First-principles data

Crystal & Space group & System & Method & Remark & Electron band mass [m_0] \\
\hline
lithium orthothiostannate & I-42m & - & WC & - & 0.51 \\
Ga5AlP2As4 & Pmm2 & - & LDA+SOC & - & 0.06 \\
SbB4N5 & I-4 & - & GGA-PBEsol & doubtful: the gap is so narrow that the bands may be inverted & 0.55 \\
strontium metatantalate & C2/m & (100) plane strained biaxially by +1.5%, remaining dimensions unchanged & r²SCAN & - & 1.19 \\
Li4Ba2SrCaP4 & C2/m & -1.5% uniaxial strain parallel to [100] & GGA-PBEsol & doubtful & 0.43 \\
SrAg2SiS3Se & P1 & - & TASK & - & 0.34 \\
In3P2As & I-4m2 & - & r²SCAN & - & 0.05 \\
caesium hexafluoromanganate(IV) & P-3m1 & - & mBEEF & doubtful & 5.93 \\
C6H13ClN2 & Cmc21 & at 1 GPa & r2SCAN+D4 & - & 1.17 \\
Cs2YScSe4 & P-3m1 & - & LDA & - & 0.60 \\
Zr3TiO8 & I-42m & +1.6% (001) biaxial strain & HSE & doubtful & 1.50 \\
CdZn5Se4Te2 & P31m & -1.6% (0001) biaxial strain & LDA & - & 0.08 \\